hydroxylated α-cristobalite SiO2(101) (single silanols, 4.9 OH/nm²), gain peak (mostly the O-H stretch of hydrogen-bonded OH bonded to Si) in the infrared difference spectrum (after less before, reacting groups only, field normal to the surface, 20 cm-1 line width) of the step O-HfCl3* + O → O-HfOCl2* + Cl (earlier: HfCl4 binds at O-H and loses Cl as HCl), simulation cell of 1.6 nm² | r2SCAN+rVV10 (remark: not checked against measurements; the product may have lower forms) | infrared intensity gained (per cell, as that of one line of the same height) 250 km/mol
β-Si3N4(0001) functionalized with NH2 at 6.0/nm² and NH at 6.0/nm², gain peak (mostly the C-C stretch of CH bonded to two C) in the infrared difference spectrum (after less before, reacting groups only, field normal to the surface, 20 cm-1 line width) of the step N-H* + SiPh(OMe)3 → N-SiPh(OMe)2* + MeOH, simulation cell of 1.5 nm² | r2SCAN+rVV10 (remark: not checked against measurements; the product may have lower forms) | infrared intensity gained (per cell, as that of one line of the same height) 4.6 km/mol
otherwise H-covered Si(001)-2×1, gain peak (mostly the Si-H stretch of SiH bonded to two Si) in the infrared difference spectrum (after less before, reacting groups only, field normal to the surface, 20 cm-1 line width) of the step Cl* + H* → HCl(g) (with both atoms from the first of two neighbouring top atoms that aren't dimerised (SiH-Cl and SiH-H); each site atom also has an outer H), 2.4 nm² cell | r2SCAN+rVV10 (remark: not checked against measurements; the product may have lower forms) | infrared intensity gained (per cell, as that of one line of the same height) 11 km/mol